Simulation summary

When Gd2SiI2 [No. 166] is calculated with r²SCAN, the density is 5.75 g/cm³, the energy above competing phases is -8 meV/atom and the cohesive energy is 4.34 eV/atom. We ran HSE06 on NaCl-type barium polonide and found that its calculated band gap is 2.06 eV. We ran r2SCAN+U on HfTi2O6 [No. 12] and found that its bulk modulus is 174 GPa. We ran r²SCAN on Li4Zr3O8 [P2/c] and found that its density is 4.39 g/cm³, its energy above competing phases is 52 meV/atom and its cohesive energy is 6.14 eV/atom. When Rb2ZnSnSe4 [No. 121] is calculated with r²SCAN, the formation energy is -1.00 eV/atom. When the Al interstitial (Al_i) in CuIn3As2Se2 [No. 115] is calculated with r2SCAN+rVV10, against HSE06's band edges, the defect's deepest level, from the nearer band edge is 0.07 eV. We ran evGW0 from r2SCAN on CoNbO4 [C2/m] and found that its least direct gap by evGW0 is 2.19 eV. We ran r2SCAN+rVV10 on Cu2HgSiSe3S [No. 31] and found that its formation energy is -0.38 eV/atom. We ran r²SCAN on Ni3ZnSi2 [No. 1] and found that its bulk modulus is 191 GPa. When ZnAl2S4 (zinc thioaluminate) [No. 82] is calculated with DD-r2SCANH with spin-orbit coupling, the calculated band gap is 4.98 eV. When ZnAl2S4 (layered hexagonal) is measured, the band gap is 4.36 eV. When NaPd6Zn2 [No. 136] is calculated with r²SCAN, the shear modulus is 40 GPa and the Young's modulus is 107 GPa. We ran HSE06, as a correction to r2SCAN+rVV10 on a Ba2HfO4(001) slab [No. 139] and found that its ionisation energy by HSE06 is 4.53 eV and its electron affinity by HSE06 at the most stable face is -0.32 eV. We ran r²SCAN on the Cl interstitial (Cl_i) in FeCo2B [No. 62] (remark: with one B atom pushed out of its site, with the framework broken) and found that its binding energy of one added Cl atom is -4.91 eV. When the (0001) surface of Sr5In2Al3Sn [P-6m2] is calculated with r²SCAN (remark: on the Sr side of (0001), C next to Sr, H to In and Sr), the barrier to splitting adsorbed CH4 in r2SCAN is 1.58 eV, the barrier to splitting gaseous CH4 in r2SCAN is 1.437 eV, the energy of CH4's fragments side by side in r2SCAN is 0.64 eV and the transition-state energy for splitting CH4 in r2SCAN is 1.44 eV. When a neutral Cu monovacancy (V_Cu) in wurtz-stannite Cu2CdSiS4 (Cu-rich) is calculated with r²SCAN, the formation energy is 0.53 eV. We ran PBEsol on an orthorhombic magnesium germanium nitride(120) slab and found that its surface energy is 1.86 J/m2. We ran r²SCAN on CdIn2GeN4 [I-42m] and found that its density is 6.82 g/cm³, its energy above competing phases is 13 meV/atom and its cohesive energy is 3.69 eV/atom. We ran r²SCAN on D023 Pd3In and found that its volume is 16.0 Å³/atom. When rhombohedral LaOF [R-3m] is calculated with r2SCAN+rVV10, the magnetic moment is 0.00 μB/atom. We ran HSE06 on La24Ti11SnO60 [Pm] and found that its calculated band gap with spin-orbit coupling is 5.13 eV. We ran r²SCAN on Zr12TiSn3O32 [No. 217] and found that its density is 6.23 g/cm³, its energy above competing phases is 41 meV/atom and its cohesive energy is 6.94 eV/atom. When an As-for-Se substitution (As_Se) in Ag2Ga2Se3S [No. 5] is calculated with r2SCAN, against HSE06's band edges, the defect's deepest level, from the nearer band edge is 0.73 eV, the defect's acceptor level, above the valence-band top is 0.92 eV, the defect's classical barrier to capture is 0.97 eV and the peak energy of the acceptor's emission is 0.77 eV. We ran r²SCAN on zircon-type calcium chromate and found that its density is 3.17 g/cm³, its energy above competing phases is -173 meV/atom and its cohesive energy is 5.34 eV/atom. As measured, it has a density of 3.22 g/cm³ (293 K). When a neutral O monovacancy (V_O) in Pb4ZnTiNb2O12 [No. 6] is calculated with r²SCAN, the change of the net moment by a vacancy is 0.00 μB.